YB-terminated aluminium diboride-type YB2(11−21) with a Nb(110) overlayer by r2SCAN+rVV10 → spacing 1.73 Å